Calculated properties

Compound	Symmetry	Method	Remark	Bulk modulus [GPa]
SrSe$_{3}$	Pc, no. 7	r2SCAN meta-GGA	-	31
V$_{6}$Zn$_{2}$C	I4/mmm, no. 139	PET-OMat-S (machine-learned potential)	-	176
La$_{3}$ScO	Pm$\bar{3}$m, no. 221	DFT-LDA	-	68
MgLa$_{2}$GaN	P4/mmm, no. 123	HSE06 hybrid DFT	-	75
Sr$_{2}$Mg$_{5}$Ga$_{3}$	Amm2, no. 38	PET-MAD-S 1.6 (machine-learned potential)	-	36
Sr2SI2	P-3m1	optB88-vdW	-	21
Rh2Co4AlGa5	I4/mmm	SevenNet-l3i5 (machine-learned potential)	-	191
PdCuZnAl	P4mm, no. 99	PET-OMat-S (machine-learned potential)	-	125
ordered Cd0.5Mg0.5S0.25Te0.25Se0.5	Amm2	DFT (PBEsol)	-	47
ScCu$_{4}$Au	F$\bar{4}$3m, no. 216	SevenNet-0 (machine-learned potential)	-	128
Ta4Pt	Fmmm	DFT (PBEsol)	-	225
RbNa5P2	P3m1	DFT (PBEsol)	-	18
YScPt$_{4}$Zn$_{6}$	Immm, no. 71	MACE-MPA-0 (machine-learned potential)	-	119
Pt$_{2}$Ni$_{4}$AlGe$_{5}$	I4/mmm, no. 139	DFT (PBEsol)	-	158
La2RhAuC	P4/mmm	PET-MAD-S 1.6 (machine-learned potential)	-	101
Cs$_{2}$HgGeS$_{4}$	C2, no. 5	PET-OMat-S (machine-learned potential)	-	19
Mg$_{2}$CdZnO$_{4}$	R3m, no. 160	DFT (PBEsol)	-	159
Zn$_{2}$PAt	I$\bar{4}$2d, no. 122	DFT (PBEsol)	-	46
InGaSSe	Pm	rVV10	-	31
Ti4MoWAl6	C2/m	EAM (force field)	-	73
Al$_{2}$SeSCl$_{2}$	P$\bar{1}$, no. 2	DFT-LDA	-	21
TaNb5Si2	P-4m2	DFT (PBEsol)	-	198
NaMgAsO$_{4}$	I$\bar{4}$, no. 82	MACE-MPA-0 (machine-learned potential)	-	44
AuIn$_{2}$SbTe$_{2}$	I$\bar{4}$m2, no. 119	PET-OMAD-S (machine-learned potential)	-	46
TiCu$_{3}$	Fm$\bar{3}$m, no. 225	DFT (PBEsol)	-	161
K3Cu3As2	R-3m	DFT (PBEsol)	-	28
SiGe3S6Se2	P1	rVV10	doubtful: it relaxed to a cell whose proportions differ from the given one's by over 8%	18
Ag5Ge	C2/m	DFT (PBEsol)	-	112
CaCd$_{2}$Sb$_{2}$	C2/m, no. 12	DFT (PBEsol)	-	45
Zr$_{2}$Sn	P6$_{3}$/mmc, no. 194	PET-OMat-S (machine-learned potential)	-	101
In$_{2}$Ga$_{2}$AlAs$_{2}$Sb$_{3}$	Cm, no. 8	DFT (PBEsol)	-	53
TiIrPt	P63/mmc	DFT (PBEsol)	-	266